Calculated properties

a-InGaZnO4 model prepared by cooling at 3 K/ps, Zn atom (bonded to 4 O; 3.74 Å from the defect) at an O vacancy (charge 0; the missing O was bonded to 1 In, 1 Ga and 2 Zn; nearest metals Ga at 1.6 Å, Zn at 1.9 Å, Zn at 2.5 Å, In at 2.5 Å and Ga at 3.5 Å) by HSE06 on r2SCAN geometries (remark: such values missed their lab check; a learned potential made the glass) => quadrupole coupling C_Q of ⁶⁷Zn 27.2 MHz
hydroxylated α-cristobalite SiO2(101) (single silanols, 4.9 OH/nm²), band of the antisymmetric C-H stretch of CH3 bonded to O (6 modes per cell) at the reacting site after the step O-H* + Hf(OMe)4 → O-Hf(OMe)3* + MeOH, slab model with a cell area of 1.6 nm² by r2SCAN+rVV10 (remark: not checked against measurements; the product may have lower forms) => infrared intensity (per cell, field normal to the surface) 38 km/mol